| Crystal | Space group | System | Theory | EA [eV] |
|---|---|---|---|---|
| Ba₂Al₂S₅(010) slab | C2/c | outermost layer S, subsurface 2 S, from the bulk band edges | r2SCAN+rVV10 | 2.3 |